First-principles data

* unsupported 8-cation-layer HfO2 (110) slab cleaved from the monoclinic P21/c phase, pristine surface, (1×2) cell: r2SCAN+rVV10 (remark: not checked against measurements) surface energy (mean of both faces) 1.90 J/m2, energy relative to the bulk monoclinic (P21/c) phase 561.2 meV per cation, magnitude of the difference between its faces' vacuum levels 0.00 eV
* unsupported 6-cation-layer ZrO2 (010) slab cleaved from the monoclinic P21/c phase, biaxial strain ε = -3%, bare surfaces: HSE06 on r2SCAN+rVV10 geometries (remark: not checked against measurements) surface energy (mean of both faces, relative to the equally strained crystal) 1.26 J/m2, energy relative to the bulk monoclinic (P21/c) phase without strain 391.7 meV per cation, energy of the equally strained crystal that it was cut from relative to the bulk monoclinic (P21/c) phase without strain 60.0 meV per cation, magnitude of the difference between its faces' vacuum levels 0.00 eV
* polar o-phase (Pca21) Hf0.5Zr0.5O2 (100) film with 6 layers of metal ions and vacuum on both sides, polarization along c, alternating Hf and Zr planes, 1 O per 26 Å² cell on each surface replaced by 2 F each: r2SCAN+rVV10 (remark: not checked against measurements) surface energy (mean of both faces, relative to the crystal and free HF and H2O at 0 K) 0.13 J/m2, energy relative to the bulk monoclinic (P21/c) phase and free HF and H2O at 0 K 73.8 meV per cation, energy of the crystal that it was cut from relative to the bulk monoclinic (P21/c) phase 38.7 meV per cation, energy change from the bare film (per O replaced by 2 F, taking up HF and giving off H2O, negative if favorable) -2.772 eV, vacuum level at the polarization's positive face minus that at its negative face -0.20 eV, change in ionisation energy from the bare film (from the bulk band edge, mean of both faces) 0.34 eV
* freestanding (101)-oriented rutile SnO2 (P42/mnm) film 6 cation layers thick, surface loading of 1 HF for every 27 Å² of each face: r2SCAN on r2SCAN+rVV10 geometries (remark: not checked against measurements) surface energy (mean of both faces, relative to the crystal and free HF at 0 K) 0.45 J/m2, energy relative to the bulk rutile (P42/mnm) phase and free HF at 0 K 125.8 meV per cation, energy change from the bare film (per HF taken up, negative if favorable) -2.169 eV
* free-standing rock-salt (Fm-3m) AlN(100) slab with 8 cation layers, bare surfaces: r2SCAN+rVV10 (remark: not checked against measurements) surface energy (mean of both faces) 1.81 J/m2, energy relative to the bulk wurtzite (P63mc) phase 518.9 meV per cation, energy of the crystal that it was cut from relative to the bulk wurtzite (P63mc) phase 289.1 meV per cation, magnitude of the difference between its faces' vacuum levels 0.00 eV
* NiAl in Pm-3m, cubic, (3 -1 1) free surface, unreconstructed, vicinal to Al-ended (100), third lowest-energy edge termination in PBEsol at midway chemical potentials, whose least coordinated atom is Al with 4 neighbours, with 1 more Al atom per period than the crystal and its terraces would have: r2SCAN+rVV10 on rescaled PBEsol geometries (remark: not checked against measurements; run without spin, though a magnetic state lies lower) surface energy (chemical potentials midway between the pure elements' limits) 2.95 J/m2
* (1 0 1) Ni2Si surface in Pnma, orthorhombic, outer planes as cut: Ni/Ni/Ni/Si at depths of 0.0/0.3/0.4/0.7 Å, axes: 5.0 × 3.7 × 7.0 Å: optB88-vdW//rev-vdW-DF2 (remark: not checked against measurements) surface energy (at mid-range chemical potentials) 2.54 J/m2
* isolated TiO2(001) slab of 6 cation layers cleaved from bulk anatase (I41/amd), 2×2 lateral supercell (A = 57 Å²), top and bottom surfaces each carrying 3 HCl: r2SCAN+rVV10 (remark: not checked against measurements) surface energy (mean of both faces, relative to the crystal and free HCl at 0 K) 0.10 J/m2, energy change from the bare film (per HCl taken up, negative if favorable) -1.488 eV
* β-Ga2O3 film (C2/m phase, (010) orientation, free-standing, 9 cation layers), clean slab, indexed to a 12.2 × 3.0 × 5.8 Å bulk cell: one-shot HSE06 on r2SCAN+rVV10 orbitals and geometries (remark: not checked against measurements) surface energy (mean of both faces) 1.45 J/m2, energy relative to the bulk β (C2/m) phase 347.6 meV per cation
* a free-standing (0001) film of 8 cation layers cut from α (corundum, R-3c) Al2O3, indexed on a 4.8 × 4.8 × 13.0 Å cell, in-plane lattice relaxed, with areas as cut, bare: r2SCAN+rVV10 (remark: not checked against measurements) surface energy (mean of both faces) 2.11 J/m2, energy relative to the bulk α (corundum, R-3c) phase 322.3 meV per cation, magnitude of the difference between its faces' vacuum levels 0.00 eV
* (3 3 2) TiN surface in Fm-3m, cubic, miscut from nitrogen-terminated (111), not reconstructed, second most favorable edge in PBEsol at the middle of the chemical potential range, most undercoordinated atom N with 2 neighbors, 0.33 N atoms per period above the bulk-plus-terrace count: DFT-PBEsol (remark: not checked against measurements; may include a rearrangement that the flat terrace's cell can't make) surface energy (chemical potentials midway between the pure elements' limits) 4.65 J/m2
* free-standing (110) film of 8 cation layers cut from zinc blende (F-43m) GaN, clean slab, indexed to a 4.5 × 4.5 × 4.5 Å bulk cell: LDA on r2SCAN+rVV10 geometries (remark: not checked against measurements) surface energy (mean of both faces) 2.12 J/m2, energy relative to the bulk wurtzite (P63mc) phase 485.6 meV per cation, energy of the crystal that it was cut from relative to the bulk wurtzite (P63mc) phase 11.4 meV per cation, magnitude of the difference between its faces' vacuum levels 0.00 eV